First-principles data

Q: What does optB86b-vdW give for La4InI5 in No. 12 (species: In, start: crystal)?
A: The first-stage gravimetric indium release capacity is 8.8 %.